Computed values

Formula; System; Method; Remark; Gibbs energy of activation at 25 °C taken as the largest increase from the reactants or any preceding minimum [kJ/mol]; log₁₀(k_TST/s⁻¹) per bond (25 °C, [etchant] = 1 M)
the aqueous cleavage of the Si-N bond of Si(OSiH3)3-NHSiH3 (a cluster model of silicon oxynitride) by HF; 3 further explicit waters, etchant at 1 mol/L, associative path; r2SCAN-D4/SMD//B3LYP-D4; "this method missed its lab check; ωB97M-V's Si-N barriers are far below those from measured etch rates"; 51.5; 3.8